At the PBEsol level, the Be_Cu defect in delafossite LaCuO2 (R-3m, No. 166) (x_Be = 12.5%) (remark: doubtful: the cell isn't fully relaxed) shows a total spin moment m_s of the cell of 0.792 μ_B and a max. atomic spin moment m_s of 0.012 μ_B.
At the AM05 level, the Mg_Zn⁰ defect (14-fold site) in MgCu3Zn9 (P-1, No. 2) (26-site supercell, all Δμ = 0 relative to the elemental phases) (remark: doubtful: it includes the strain energy of another functional's geometry) shows a defect formation energy of 0.0 eV.
According to r2SCAN+rVV10, a sheet of CoBr2 (P-3m1) (1 layer) has an average nearest-neighbor distance of 2.579 Å, a z_max − z_min of the atomic positions of 2.857 Å and a unit-cell edge length a of 3.719 Å.
According to rev-vdW-DF2, the Mg_In defect (6-fold site) in Pt2In3 (P-3m1, No. 164) (1 out of 18) has an average DOS within approximately ±0.4 eV of the Fermi level of 0.250 states/eV per atom.
According to r2SCAN, W substituting for Mg in ilmenite-type MgGeO3 (R-3) (1 in 8) (remark: doubtful: the moment doesn't fit the electron count, so bands are partly filled on this k-mesh) has a total spin moment m_s of the cell of 2.519 μ_B and a max. atomic spin moment m_s of 2.067 μ_B.
According to TM, L21 TiFe2Al has a total magnetic moment per atom of 0.2 Bohr magnetons per atom. Experiment gives TiFe2Al (phase not stated) a saturation moment per atom of 0.0275 μB (4.2 K).
According to PBEsol, an AgBi2F8(110) slab (C2/m, No. 12) (3.5 Å thick film) has a surface energy of 0.2 J m⁻².
At the r2SCAN level, the Nb_Ru defect in TiSi2-type RuAl2 (1 out of 8) shows a unit-cell edge length a of 4.755 Å, a lattice constant b of 8.066 Å, a length of lattice vector c of 8.851 Å, an avg. dopant–NN distance (10 neighbors) of 2.719 Å and a per-atom volume change ΔV/V_0 of 2.909 %.